First-principles data

r2SCAN+rVV10 predicts that the reaction O-H* + MoO2Cl2 → O-MoO2Cl* + HCl (first ligand exchange) on hydroxylated monoclinic HfO2(-111), with 2.3 terminal OH, 2.3 bridging OH and 2.3 H2O per nm² (1.31 nm² cell) (remark: other bonds change too) has a newly formed Mo–O bond distance in the final state of 1.80 angstrom.